First-principles data

Within DFT-LDA, a neutral Sb-on-I antisite in KMnSbI6 (P312) (27-atom cell) is found to have a largest on-site spin moment of 4.671 Bohr magnetons.

A 2D sheet of OsO₂Cl₂ (I4/mmm, #139) (3-layer slab) was studied in rVV10 (remark: doubtful: the cells may be in different spin or electronic states, so their differences needn't come from the stated change), where its largest on-site spin moment equals 0.000 Bohr magnetons.

LiFeC₂O₆ (R-3, #148) was studied in SOGGA (remark: not the ground state), where its largest on-site spin moment equals 4.032 Bohr magnetons.

Within WC, a La₂Mn₂O₃Se₂(100) slab (I4/mmm, #139) (4.0 Å thick layer) (remark: not the ground state) is found to have a largest on-site spin moment of 4.464 Bohr magnetons.

BaTaRhO₆ (P312, #149) was studied in r2SCAN+rVV10, where its largest on-site spin moment equals 1.002 Bohr magnetons.

Within HSE06 hybrid DFT, AgMnO₂ (C2/m, #12) (remark: not the ground state) is found to have a largest on-site spin moment of 3.519 Bohr magnetons.

Within OFR2, PuBr₃ (Cmcm, #63) is found to have a largest on-site spin moment of 5.006 Bohr magnetons.

Re substituting for Al (Re_Al) (site 1 of 2) in CaAl₂O₄ (P2₁/m, #11) (site fraction 1/8) was studied in DFT (PBEsol) (remark: doubtful: the result may have an error that comes from the set-up or the analysis), where its largest on-site spin moment equals 1.071 Bohr magnetons.

Within PBEsol+U, a 2D sheet of V₂CdBr₆ is found to have a largest on-site spin moment of 2.715 Bohr magnetons.

Within r2SCAN+rVV10, a LiMnF₄(010) slab (P2₁/c, #14) (9.3 Å thick layer) is found to have a largest on-site spin moment of 3.430 Bohr magnetons.

Within r2SCAN meta-GGA, a VNbO₄(010) slab (Pbcn, #60) (5.7 Å thick layer) is found to have a largest on-site spin moment of 1.482 Bohr magnetons, an electronic density of states near the Fermi level (within about 0.2 eV) of 0.106 states/eV per atom and a near-EF spin polarization of 100 %.

A 2D sheet of NiC₄N₂H₈O₄ (C2/m, #12) (2-layer slab) was studied in DFT (PBEsol), where its largest on-site spin moment equals 1.574 Bohr magnetons.

Within r2SCAN meta-GGA, Ca₄SmB₃O₁₀ (Cm, #8) is found to have a largest on-site spin moment of 4.824 Bohr magnetons.

MnZnF₄ (P2₁/c, #14) was studied in HSEsol (remark: not the ground state), where its largest on-site spin moment equals 4.653 Bohr magnetons.

Within HISS, zircon-type TmVO₄ is found to have a largest on-site spin moment of 1.979 Bohr magnetons.

Within HSE06 hybrid DFT, an alpha-MnO₂(110) slab (13.7 Å thick layer) (remark: not the ground state) is found to have a largest on-site spin moment of 2.775 Bohr magnetons.

Ni substituting for Co (Ni_Co) (next to 6 Co, 2 Ge and 3 Si) in Co₇Ge₃Si (P3m1, #156) (site fraction 1/21) was studied in r2SCAN+rVV10, where its largest on-site spin moment equals 1.814 Bohr magnetons.

LiUN₂ (I4₁/amd, #141) was studied in HISS, where its largest on-site spin moment equals 0.895 Bohr magnetons.

Ba₆Ni₅O₁₅ (R32, #155) was studied in vdW-DF, where its largest on-site spin moment equals 1.489 Bohr magnetons.

N substituting for O (N_O) in Cs₂UO₂Cl₄ (C2/m, #12) (N doping level: 12.5%) was studied in r2SCAN meta-GGA (remark: doubtful: differences from other cells or methods may come from unequal k-meshes, smearings or other settings), where its largest on-site spin moment equals 0.414 Bohr magnetons.

Ac2MnO2Se2 (P-1) was studied in PBEsol+U, where its largest on-site spin moment equals 4.545 Bohr magnetons.

Within WC, Rb₂AgFeF₆ (Fm-3m, #225) (remark: not the ground state) is found to have a largest on-site spin moment of 4.029 Bohr magnetons.

Vanadium substituting for Hf in HfZr₂SnSe₈ (P-3m1, #164) (site fraction 1/4) was studied in HSE06+D3(BJ), where its largest on-site spin moment equals 1.209 Bohr magnetons.

SrEuMg₂Bi₄ (Cmcm, #63) was studied in HSEsol, where its largest on-site spin moment equals 6.997 Bohr magnetons.

Within r2SCAN+rVV10, Zn substituting for Cu in orthorhombic CuGeO3 (Pmma) (1 in 6) (remark: not the ground state) is found to have a largest on-site spin moment of 0.712 Bohr magnetons.

Within r2SCAN+rVV10, a Rb₂MnI₆(111) slab (Fm-3m, #225) (19.2 Å thick layer) is found to have a largest on-site spin moment of 3.861 Bohr magnetons.

A 2D sheet of CrClBr₂ (C2/m, #12) (2-layer slab) was studied in rev-vdW-DF2, where its largest on-site spin moment equals 2.884 Bohr magnetons.

The (100) surface of MgMnSi (P4/nmm) (9.5 Å film) was studied in HSE06 hybrid DFT (remark: doubtful: the result may owe much to the strain of another method's geometry), where its largest on-site spin moment equals 3.707 Bohr magnetons.

A 2D sheet of CrI₃ (R-3, #148) (1 layer thick) was studied in HSE06+D3(BJ), where its largest on-site spin moment equals 3.316 Bohr magnetons.

Within DFT (PBEsol), a Cs₄RhO₄(100) slab (I4/m, #87) (12.9 Å thick layer) (remark: not the ground state) is found to have a largest on-site spin moment of 1.360 Bohr magnetons.

Experimentally, HFeO2 (α (goethite), Pnma) has an ordered moment of 4 μB (for Fe). HFeO2 (P1) was studied in rev-vdW-DF2+U, where its largest on-site spin moment equals 4.227 Bohr magnetons.

Within DFT (PBEsol), the (100) surface of β-BiFeO3 (Pnma) (8.3 Å film) (remark: not the ground state; doubtful: the result may have an error that comes from the set-up or the analysis) is found to have a largest on-site spin moment of 2.823 Bohr magnetons.